Computed values

TM run on Cu4Zn2Si2Se7S (space group Pm) finished: harmonic mean of the directional hole effective masses = 0.439 m₀